InGaPSb [Cm], (010) surface, 8.5 Å film by PBEsol -> CBM depth below vacuum 3.98 eV
ScPtIn2 intermetallic [I4/mmm, tetragonal], (100) face, film thickness 9.0 Å by r2SCAN -> avg. NN distance rNN 2.834 Å, slab thickness between the outermost nuclei 7.516 Å, separation of the closest pair of atoms 2.644 Å
titanium zirconium molybdenum telluride (Ti2ZrMoTe8) [P2/m, monoclinic], 2D form, 2 layers thick by LDA (remark: not the ground state) -> DOS near EF (about ±0.2 eV) 0.689 states/eV per atom, maximum local spin moment 0.002 Bohr magnetons
BaAl2S2Se2 [Cccm, orthorhombic] by r2SCAN -> lattice parameter a 6.078 Å, b-axis length 11.28 Å, cell parameter along the c axis 11.26 Å, volumetric mass density 3.557 g/cm3, avg. NN distance rNN 2.448 Å, average distance d_avg from Ba to the 8 nearest atoms 3.350 Å